Computed values

r2SCAN on r2SCAN+rVV10 geometries run on Mo(110) with one threefold-site O atom per two top-layer Mo atoms (2×1 periodicity), C atom (in C3H7Cl2Si; bonded to 3 H and C) of reacted Si(nPr)Cl3 (split into C3H7Cl2Si (on O) and Cl (on Mo)), surface coverage 0.89 nm⁻² (remark: other products may be lower) finished: ground-state partial charge on C from Bader analysis = 0.02 e, atoms-in-molecules (AIM) charge on C with the core vacancy present and its charge counted = -1.12 e, number of electrons gained by the adsorbate on core-hole formation from Bader analysis, which overestimates the charge transfer = 0.26
r2SCAN meta-GGA run on H_O (one H on an O site) in amorphous In-Ga-Zn oxide with In:Ga:Zn = 2:1:3, q = -1, H–Zn = 1.61 and 1.80 Å, nearest O at 2.76 Å from H (remark: a learned potential made the glass; this method's wavenumbers just missed their lab check) finished: highest-frequency H vibrational mode (harmonic) = 1614 1/cm, Bader net charge on hydrogen = -0.43 e
ωB97M-V//ωB97X-D3(BJ) run on unimolecular decomposition of the free GaH3(AsH3) cation to H + GaH2(AsH3)⁺ (remark: not checked against measurements) finished: ΔE_diss(0 K) = 0.15 eV
rev-vdW-DF2//r2SCAN+rVV10 run on a-SiO2 with an OH site density of 4.1 sites/nm², full inhibitor layer of trichloro(propyl)silane (bound by Si(nPr)Cl3 + H* → SiC3H7Cl2* + HCl), 2.8 molecules per nm² in a 1.45 nm² surface cell (remark: r2SCAN+rVV10 missed its lab check on layers' densities and losses; one patch of a glass that a learned potential made; the slab has a lower form; this layer may not form) finished: layer-averaged reaction energy per molecule = -0.41 eV, reaction energy for returning the most weakly bound molecule to the layer = -0.34 eV